Within PBEsol on r2SCAN geometries, one impact of a neutral 50 eV Ar atom on clean (111) surface of copper (30° off normal, 0 K slab, initial line of flight 0.44 and 1.77 Å from two outermost-layer Cu atoms) (remark: not checked against measurements; one trajectory, not a mean) is found to have a net energy change of the relaxed slab plus any departed species at rest, relative to the pristine slab and the free projectile of 1.93 eV.